DFT-LDA run on HfSiO₄ (F4̄3m, #216) (remark: doubtful: it includes the strain energy of another functional's geometry) finished: enthalpy of formation = -3.34 eV per atom; vs observed: HfSiO4 (hafnon (zircon structure), I41/amd): formation enthalpy -2050.6 kJ/mol, or -3.5422 eV/atom (298 K, drop solution calorimetry)